Simulation summary

KAsSeTe [R3m] by RPA@r²SCAN → enthalpy of formation -0.51 eV atom⁻¹
Ag2MgSiS4 [Pmn21] by PET-OMAD-S (machine-learned potential) → enthalpy of formation -0.67 eV atom⁻¹
Ta₄AuC₂P [P6̄m2] by PET-MAD-S 1.6 (machine-learned potential) → enthalpy of formation -0.68 eV atom⁻¹
LiNbS₃ [R3̄] by SCAN+rVV10 → enthalpy of formation -1.23 eV atom⁻¹
Au₂Ga [Fm3̄m] by OFR2 → enthalpy of formation -0.11 eV atom⁻¹
Fe₃Ge [Pm3̄n] by MACE-MPA-0 (machine-learned potential) → enthalpy of formation -0.07 eV atom⁻¹
CoPdZnO₄ [Imma] by DFT (PBEsol) → enthalpy of formation -0.96 eV atom⁻¹
La₃Rh₄Sn₄ [Immm] by vdW-DF-cx (remark: doubtful: it includes the strain energy of another functional's geometry) → enthalpy of formation -0.67 eV atom⁻¹
AgHgInTe₃ [Cc] by TM (remark: doubtful: it includes the strain energy of another functional's geometry) → enthalpy of formation -0.12 eV atom⁻¹
HfPdP [P6̄2m] by DFT (PBEsol) → enthalpy of formation -1.07 eV atom⁻¹
TiS₂ [P6₃/mmc] by r²SCAN+rVV10 (remark: doubtful: it includes the strain energy of another functional's geometry) → enthalpy of formation -1.41 eV atom⁻¹ [experimental value: TiS2 (A (low-temperature solid), P-3m1): formation enthalpy = -407.1 kJ/mol (298 K)]
Li3MgW2Pd18 [I4mm] by r²SCAN+rVV10 (remark: doubtful: it includes the strain energy of another functional's geometry) → enthalpy of formation -0.21 eV atom⁻¹